DFT results

We ran SevenNet-0+D3(BJ) (machine-learned potential) on AlLa2LuO6 (#148) and found that its compression modulus is 161 GPa. We ran MACE-MPA-0+D3(BJ) (machine-learned potential) on As2GaIn7P6 (#6) and found that its compression modulus is 70 GPa. We ran MACE-MPA-0 (machine-learned potential) on Ba2BiNbO6 (P4/mmm) and found that its compression modulus is 106 GPa. Measurements on Co (P63/mmc) find a bulk modulus of 183 GPa. We ran PET-OMat-S (machine-learned potential) on cobalt (Co) (#227) and found that its compression modulus is 173 GPa. When AlGaP2 (#156) (in the GaAlAs2 lattice) is calculated with PBE, the compression modulus is 43 GPa. We ran MACE-MPA-0 (machine-learned potential) on C2VW (#25) and found that its compression modulus is 398 GPa. When L12 MnZn3 (Pm-3m) is calculated with PBE (remark: not the ground state), the compression modulus is 84 GPa. We ran PBEsol on BaCaNb2O6 (#225) (in the BaSrNb2O6 lattice) and found that its compression modulus is 180 GPa. When I6SbSc (#146) is calculated with PET-MAD-S 1.6+D3(BJ) (machine-learned potential), the compression modulus is 12 GPa. We ran PET-OMAD-S (machine-learned potential) on AsCa2In2Sb (#99) and found that its compression modulus is 35 GPa. When AgAuSn2 (#51) is calculated with PET-OMat-S (machine-learned potential), the compression modulus is 66 GPa. When Cd2SeTe4Zn3 (#44) is calculated with PET-MAD-S 1.6 (machine-learned potential), the compression modulus is 45 GPa. In the lab, Au (Fm-3m) shows a bulk modulus of 165 GPa. When Au (Fm-3m) is calculated with AM05, the compression modulus is 173 GPa. We ran PW91 on B2 AlIr (#221) and found that its compression modulus is 232 GPa. We ran PET-OMat-S (machine-learned potential) on Al2In3P5 (#160) and found that its compression modulus is 67 GPa. We ran PBE on HfAl2 (Fd-3m) and found that its compression modulus is 119 GPa. We ran PET-OMat-S (machine-learned potential) on RbKLu2S4 (C2/m) and found that its compression modulus is 45 GPa. As measured, Sn (Fd-3m) has a bulk modulus of 42.6 GPa (α (diamond cubic)). When alpha-tin (#227) is calculated with PBEsol, the compression modulus is 42 GPa. When InN3Y2 (#139) is calculated with PBEsol, the compression modulus is 168 GPa. We ran PET-OMat-S (machine-learned potential) on AsBGaN (#160) and found that its compression modulus is 129 GPa. We ran MACE-MPA-0 (machine-learned potential) on Co3Ge2PtSi2 (#38) and found that its compression modulus is 152 GPa. We ran PET-OMAD-S (machine-learned potential) on AlN2Sc (#123) and found that its compression modulus is 207 GPa. When Ga4HfTi (#47) is calculated with PET-OMat-S (machine-learned potential), the compression modulus is 93 GPa. We ran WC on Al3Ga (#65) and found that its compression modulus is 76 GPa.